Si(110) slab with H atoms on the remaining surface sites, band of the bend of SiH bonded to Ge and two Si (2 modes per cell) at the reacting site before the step GeH3* → GeH* + H2(g) (at two bonded surface atoms (Ge-GeH3 and Ge-H)), 1.3 nm² cell
functional: PBEsol
remark: not checked against measurements; rough, from few k-points
absolute IR intensity A per cell (E ∥ surface, both directions summed): 600 km/mol